DFT results

crystal; space group; system; method; remark; result
monoclinic Ba5Zn2(BO3)4F2; C2/c; holes in the valence band; HSE06 + spin-orbit coupling; The holes are so heavy that they may hop rather than move in bands, which the calculation assumes; "peak thermoelectric power factor per relaxation time at 300 K 1.5 ×10¹⁰ W/(m K² s); peak thermoelectric power factor per relaxation time at 600 K 1.4 ×10¹⁰ W/(m K² s); peak thermoelectric power factor per relaxation time at 900 K 2.1 ×10¹⁰ W/(m K² s)"
orthorhombic ZnCrO4; Cmcm; holes in the valence band; r²SCAN + spin-orbit coupling; -; "peak thermoelectric power factor per relaxation time at 300 K 8.2 ×10¹⁰ W/(m K² s); peak thermoelectric power factor per relaxation time at 600 K 25 ×10¹⁰ W/(m K² s); peak thermoelectric power factor per relaxation time at 900 K 38 ×10¹⁰ W/(m K² s)"
cubic Tl2PtCl6; Fm-3m; holes in the valence band; r²SCAN + spin-orbit coupling; -; "peak thermoelectric power factor per relaxation time at 300 K 29 ×10¹⁰ W/(m K² s); peak thermoelectric power factor per relaxation time at 600 K 41 ×10¹⁰ W/(m K² s); peak thermoelectric power factor per relaxation time at 900 K 48 ×10¹⁰ W/(m K² s)"
tetragonal BaSr3Bi2O; I4mm; holes in the valence band; r²SCAN + spin-orbit coupling; The undoped crystal's own electrons and holes change the coefficient by 10 μV/K or more up to 10¹⁹ per cm³ at 900 K, and the second set's often at heavier doping and lower temperature too. Those values hang on the gap, and on giving electrons and holes the same relaxation time. r2SCAN usually makes a gap too narrow. HSE06 gives these bands a gap of 0.68 eV; "peak thermoelectric power factor per relaxation time at 300 K 4.7 ×10¹⁰ W/(m K² s); peak thermoelectric power factor per relaxation time at 600 K 9.3 ×10¹⁰ W/(m K² s); peak thermoelectric power factor per relaxation time at 900 K 14 ×10¹⁰ W/(m K² s)"
orthorhombic ordered Cd0.6Zn0.4Te0.2Se0.8; Imm2; holes in the valence band; r²SCAN + spin-orbit coupling; The undoped crystal's own electrons and holes change the coefficient by 10 μV/K or more up to 10¹⁸ per cm³ at 900 K, and the second set's often at heavier doping and lower temperature too. Those values hang on the gap, and on giving electrons and holes the same relaxation time. r2SCAN usually makes a gap too narrow. HSE06 gives these bands a gap of 1.21 eV; "peak thermoelectric power factor per relaxation time at 300 K 8.1 ×10¹⁰ W/(m K² s); peak thermoelectric power factor per relaxation time at 600 K 15 ×10¹⁰ W/(m K² s); peak thermoelectric power factor per relaxation time at 900 K 20 ×10¹⁰ W/(m K² s)"
orthorhombic CaYCuSe3; Cmcm; electrons as charge carriers; HSE06 + spin-orbit coupling; -; "peak thermoelectric power factor per relaxation time at 300 K 4.4 ×10¹⁰ W/(m K² s); peak thermoelectric power factor per relaxation time at 600 K 12 ×10¹⁰ W/(m K² s); peak thermoelectric power factor per relaxation time at 900 K 22 ×10¹⁰ W/(m K² s)"
YCuMgTe3; P21/m; holes; r²SCAN + spin-orbit coupling; The undoped crystal's own electrons and holes change the coefficient by 10 μV/K or more up to 10¹⁸ per cm³ at 600 K and up to 10¹⁹ at 900 K, and the second set's often at heavier doping and lower temperature too. Those values hang on the gap, and on giving electrons and holes the same relaxation time. r2SCAN usually makes a gap too narrow. HSE06 gives these bands a gap of 0.88 eV; "peak thermoelectric power factor per relaxation time at 300 K 5.7 ×10¹⁰ W/(m K² s); peak thermoelectric power factor per relaxation time at 600 K 14 ×10¹⁰ W/(m K² s); peak thermoelectric power factor per relaxation time at 900 K 20 ×10¹⁰ W/(m K² s)"
rhombohedral GaGeS; R-3m; holes in the valence band; r²SCAN + spin-orbit coupling; The undoped crystal's own electrons and holes change the coefficient by 10 μV/K or more up to 10¹⁸ per cm³ at 600 K and up to 10¹⁹ at 900 K, and the second set's often at heavier doping and lower temperature too. Those values, of which some even have their sign reversed, hang on the gap, and on giving electrons and holes the same relaxation time. r2SCAN usually makes a gap too narrow. HSE06 gives these bands a gap of 0.67 eV; "maximum PF/τ at 300 K with a Seebeck coefficient of at least 100 μV/K in magnitude 4.1 ×10¹⁰ W/(m K² s); maximum PF/τ at 600 K with a Seebeck coefficient of at least 100 μV/K in magnitude 13 ×10¹⁰ W/(m K² s)"